formula	case	theory	nearest-neighbour N_ads–Ir_surf distance [Å]	longest carbon-carbon bond length in the adsorbate [Å]	C–N bond distance in the adsorbate [Å]
(CH3)3CNH2 adsorbed on the Ir(111) surface precovered with 6.8 × 10^14 Cl atoms/cm²	supercell area of 1.03 nm²	rev-vdW-DF2	2.15	1.54	1.51